compound  symmetry  case  functional  remark  result
rhombohedral MoP3S2  R-3m, no. 166  -  r2SCAN+rVV10  -  volume 20.0 Å³ per atom
orthorhombic VCl2F  Fddd, no. 70  -  r²SCAN  -  density 2.67 g/cm³; cohesive energy 4.19 eV/atom
tetragonal Ac2TeSeF2  P4/nmm, no. 129  -  r2SCAN+rVV10  -  energy of formation -3.27 eV per atom
trigonal TiNbVMoC4  P3m1, no. 156  -  r²SCAN  -  energy of formation -0.54 eV per atom
tetragonal Mn2CoCuSb2  P-4m2, no. 115  -  r²SCAN  -  net moment 1.34 μB per atom
monoclinic La2NbReN6  Pc, no. 7  -  r2SCAN+rVV10  -  energy of formation -1.22 eV per atom
cubic Sr3Sc2Si3O12  Ia-3d, no. 230  compare: mixture  PBEsol against the same mixture  -  energy in PBEsol above the mixture of its competing phases 0.0 meV per atom
orthorhombic Na4TlBr5  Immm, no. 71  -  r2SCAN+rVV10  -  density 4.11 g/cm³; energy above competing phases 32 meV/atom; cohesive energy 3.03 eV/atom
orthorhombic Ba3SrCuO5  Cmcm, no. 63  compare: mixture  RPBE against the same mixture  -  energy in RPBE above the mixture of its competing phases 28 meV per atom
Gd2InGe2  P4/mbm  -  r²SCAN  -  density 8.18 g/cm³; energy above competing phases -16 meV/atom; cohesive energy 4.42 eV/atom; states at Fermi level 0.50 per eV per atom
monoclinic Ni8O9  Cm, no. 8  -  r2SCAN+U  -  energy of formation -1.10 eV per atom
Co3(PO4)2(OH)2  P-1  -  r2SCAN+U  -  lead of parallel spins with both orders on one structure -26.6 meV per magnetic atom; change of the lead of parallel spins for each 1% more volume 0.98 meV per magnetic atom; excess volume of parallel spins over the opposed order 0.16 %; size of the moments with parallel spins over that in the opposed order 1.00
rhombohedral UTi2H6  R3, no. 146  -  r²SCAN  -  largest atomic moment 1.91 μB; magnetisation 0.37 T; size of the spin polarisation at Fermi level 47 %; lead of parallel spins over the best other order 5 meV per magnetic atom
tetragonal CsNaS  P4/nmm, no. 129  -  HSEsol  -  computed least direct gap 3.66 eV; density 3.56 g/cm³; energy above competing phases -37 meV/atom
rhombohedral NaInSn  R-3, no. 148  -  r²SCAN  -  energy of formation -0.11 eV per atom
monoclinic Cs3MoO3  C2/m, no. 12  -  r²SCAN  -  largest atomic moment 0.49 μB; magnetisation 0.00 T; lead of parallel spins over the best other order -83 meV per magnetic atom
monoclinic iron(III) oxide (Fe2O3)  C2/c, no. 15  -  r2SCAN+U  -  energy above competing phases 74 meV/atom
monoclinic Bi2Ge7Te10  Cm, no. 8  -  r2SCAN+rVV10  -  density 6.62 g/cm³; energy above competing phases 34 meV/atom; cohesive energy 3.18 eV/atom
rhombohedral Ni2Be9Si  R3m, no. 160  spin-unpolarized  r²SCAN  -  bulk modulus 153 GPa
orthorhombic SrTiSi2O7  Cmcm, no. 63  -  r²SCAN  -  density 3.68 g/cm³; energy above competing phases 13 meV/atom; cohesive energy 6.46 eV/atom
cubic Eu2MgSiO6  Fm-3m, no. 225  -  GGA-PBE  -  energy of formation -2.77 eV per atom
YSc2Ge  P4/mmm  -  r²SCAN  -  volume 23.6 Å³ per atom
trigonal Re2Ru5B13  P3m1, no. 156  -  r²SCAN  -  density 9.35 g/cm³; energy above competing phases 8 meV/atom; cohesive energy 6.72 eV/atom; states at Fermi level 0.24 per eV per atom
NdRuSi2  P21/m  -  GGA-PBE  4f levels left out  computed band gap 0.00 eV